Sr<sub>0.7</sub>Ba<sub>2.3</sub>V<sub>2</sub>O<sub>8</sub> [R-3m], random alloy
functional: DFT (r2SCAN)
avg. NN spacing (Sr–O): 2.77 Å
avg. NN spacing (Ba–O): 2.84 Å

YGdO3 [Ia-3], random alloy
functional: DFT (r2SCAN)
avg. NN spacing (Y–O): 2.29 Å
avg. NN spacing (Gd–O): 2.32 Å

Ti<sub>2</sub>Al<sub>0.75</sub>Ga<sub>0.25</sub>C [P6<sub>3</sub>/mmc], random alloy
functional: DFT (r2SCAN)
avg. NN spacing (Ti–Al): 2.87 Å
avg. NN spacing (Ti–Ga): 2.86 Å
average Al–Al nearest-neighbor distance: 3.05 Å
avg. NN spacing (Al–Ga): 3.06 Å
average Ga–Ga nearest-neighbor distance: 3.10 Å

Fe<sub>x</sub>Co<sub>1−x</sub>Pt (x = 0.75) [P4/mmm], random alloy
functional: DFT (r2SCAN)
average Fe–Fe nearest-neighbor distance: 2.77 Å
avg. NN spacing (Fe–Co): 2.66 Å
avg. NN spacing (Fe–Pt): 2.68 Å
average Co–Co nearest-neighbor distance: 2.77 Å
avg. NN spacing (Co–Pt): 2.68 Å

(Sc<sub>x</sub>In<sub>1−x</sub>)<sub>2</sub>Si<sub>2</sub>O<sub>7</sub> (x = 0.35) [C2/m], random alloy
functional: DFT (r2SCAN)
avg. NN spacing (Sc–O): 2.13 Å
avg. NN spacing (In–O): 2.18 Å

Co<sub>2</sub>Fe<sub>0.75</sub>V<sub>0.25</sub>Al [Fm-3m], random alloy
functional: DFT (r2SCAN)
avg. NN spacing (Co–Fe): 2.46 Å
avg. NN spacing (Co–V): 2.45 Å

Ir<sub>1−x</sub>Ag<sub>x</sub> (x = 0.508) [Fm-3m], random alloy
functional: DFT (r2SCAN)
average Ir–Ir nearest-neighbor distance: 2.73 Å
avg. NN spacing (Ir–Ag): 2.85 Å
average Ag–Ag nearest-neighbor distance: 2.80 Å

Y0.75Sr0.25B6 [Pm-3m], random alloy
functional: DFT (r2SCAN)
avg. NN spacing (Y–B): 3.02 Å
avg. NN spacing (Sr–B): 3.03 Å

CdSn(As<sub>1−x</sub>P<sub>x</sub>)<sub>2</sub> (x = 0.25) [I-42d], random alloy
functional: r²SCAN+rVV10
avg. NN spacing (Cd–As): 2.64 Å
avg. NN spacing (Cd–P): 2.57 Å
avg. NN spacing (Sn–As): 2.61 Å
avg. NN spacing (Sn–P): 2.53 Å

AgIn(Te<sub>1−x</sub>S<sub>x</sub>)<sub>2</sub> (x = 0.625) [I-42d], random alloy
functional: r²SCAN+rVV10
avg. NN spacing (Ag–Te): 2.79 Å
avg. NN spacing (Ag–S): 2.55 Å
avg. NN spacing (In–Te): 2.77 Å
avg. NN spacing (In–S): 2.50 Å

Mo0.625Cr0.375Te2 [P63/mmc], random alloy
functional: r²SCAN+rVV10
avg. NN spacing (Mo–Te): 2.73 Å
avg. NN spacing (Cr–Te): 2.69 Å

CdS<sub>1−x</sub>Te<sub>x</sub> (x = 0.375) [P6<sub>3</sub>mc], random alloy
functional: r²SCAN+rVV10
avg. NN spacing (Cd–S): 2.56 Å
avg. NN spacing (Cd–Te): 2.79 Å

ZnS<sub>1−x</sub>O<sub>x</sub> (x = 0.077) [F-43m], random alloy
functional: DFT (r2SCAN)
avg. NN spacing (Zn–S): 2.33 Å
avg. NN spacing (Zn–O): 2.04 Å

Bi<sub>2</sub>Te<sub>2</sub>Se<sub>0.267</sub>S<sub>0.733</sub> [R-3m], random alloy
functional: r²SCAN+rVV10
avg. NN spacing (Bi–Se): 3.07 Å
avg. NN spacing (Bi–S): 3.02 Å

SrW<sub>x</sub>Cr<sub>1−x</sub>O<sub>4</sub> (x = 0.75) [I4<sub>1</sub>/a], random alloy
functional: DFT (r2SCAN)
avg. NN spacing (W–O): 1.78 Å
avg. NN spacing (Cr–O): 1.65 Å

CuAl0.75Ga0.25Te2 [I-42d], random alloy
functional: r²SCAN+rVV10
avg. NN spacing (Al–Te): 2.63 Å
avg. NN spacing (Ga–Te): 2.64 Å

Lu<sub>2</sub>Ru<sub>1.5</sub>Ti<sub>0.5</sub>O<sub>7</sub> [Fd-3m], random alloy
functional: DFT (r2SCAN)
avg. NN spacing (Ru–O): 1.99 Å
avg. NN spacing (Ti–O): 1.96 Å

Cu<sub>2</sub>CdGeTe<sub>2.5</sub>Se<sub>1.5</sub> [I-42m], random alloy
functional: r²SCAN+rVV10
avg. NN spacing (Cu–Te): 2.55 Å
avg. NN spacing (Cu–Se): 2.41 Å
avg. NN spacing (Cd–Te): 2.81 Å
avg. NN spacing (Cd–Se): 2.67 Å
avg. NN spacing (Ge–Te): 2.61 Å
avg. NN spacing (Ge–Se): 2.44 Å

In0.933Y0.067N [P63mc], random alloy
functional: DFT (r2SCAN)
avg. NN spacing (In–N): 2.17 Å
avg. NN spacing (Y–N): 2.24 Å

CaV<sub>x</sub>Ti<sub>1−x</sub>O<sub>3</sub> (x = 0.5) [Pnma], random alloy
functional: r²SCAN+U
avg. NN spacing (V–O): 1.94 Å
avg. NN spacing (Ti–O): 1.96 Å

Pd0.25Ni0.75Te2 [P-3m1], random alloy
functional: r²SCAN+rVV10
avg. NN spacing (Pd–Te): 2.69 Å
avg. NN spacing (Ni–Te): 2.58 Å

InP<sub>1−x</sub>Sb<sub>x</sub> (x = 0.889) [F-43m], random alloy
functional: r²SCAN+rVV10
avg. NN spacing (In–P): 2.60 Å
avg. NN spacing (In–Sb): 2.82 Å

LaIn<sub>x</sub>Sc<sub>1−x</sub>O<sub>3</sub> (x = 0.375) [Pnma], random alloy
functional: DFT (r2SCAN)
avg. NN spacing (In–O): 2.16 Å
avg. NN spacing (Sc–O): 2.11 Å

Ca2RuSbO7 [Fd-3m, cubic], random-alloy phase
functional: DFT (r2SCAN)
avg. NN spacing (Ru–O): 1.94 Å
avg. NN spacing (Sb–O): 1.98 Å